Calculated properties

Crystal; Space group; Case; Theory; Volume per atom [Å³ per atom]
Ta2WMo2; C2/m; +1% biaxial strain parallel to (001); PET-MAD-S 1.6 (machine-learned potential); 17